{"formula": "Cu2CoSnS4", "sg": "I-42m", "xc": "AM05", "remark": "the same as without the splitting, since it is a metal in AM05", "ω_max(Γ) with LO-TO splitting [cm⁻¹]": 330}
{"formula": "B1 BaO", "xc": "BLYP", "ω_max(Γ) with LO-TO splitting [cm⁻¹]": 377, "zone-centre longitudinal optic mode frequency [cm⁻¹]": 377, "experiment": "zone-centre LO phonon = 440 cm⁻¹"}
{"formula": "Ca12Al14O33", "sg": "I-4", "xc": "DFT-HSE06", "ω_max(Γ) with LO-TO splitting [cm⁻¹]": 935}
{"formula": "Mn3O4", "sg": "I41/amd", "xc": "r²SCAN+U, harmonic", "remark": "with Born charges and ε∞ in PBEsol+U", "ω_max(Γ) with LO-TO splitting [cm⁻¹]": 675}
{"formula": "ZnWO4", "sg": "P2/c", "xc": "r²SCAN+rVV10", "ω_max(Γ) with LO-TO splitting [cm⁻¹]": 906}
{"formula": "cubic double perovskite Ba2MgWO6", "xc": "revPBE+D3", "ω_max(Γ) with LO-TO splitting [cm⁻¹]": 796}
{"formula": "calomel (HgCl)", "xc": "DFT-HSE06", "ω_max(Γ) with LO-TO splitting [cm⁻¹]": 301}
{"formula": "zinc-blende CuCl", "sg": "F-43m", "xc": "BLYP", "ω_max(Γ) with LO-TO splitting [cm⁻¹]": 159, "zone-centre longitudinal optic mode frequency [cm⁻¹]": 159, "experiment": "zone-centre LO phonon = 207 cm⁻¹ (zincblende)"}